According to r2SCAN, Al solute at the Σ5(310)[001] STGB in fcc Ir (most energetically favourable site, 1 impurity atom per 0.94 nm²) has a smallest Al-Ir spacing around the Al solute of 2.45 Å, an atoms-in-molecules (AIM) charge of the Al solute atom of 2.28 e and an Al solute Voronoi volume of 14.6 Å3. At the rev-vdW-DF2 level, scission of surface-bound CHCHCC into surface-bound C2H2 and C2 on Mo(110) (remark: not checked against measurements) shows a reaction energy with each species adsorbed separately of -1.10 eV.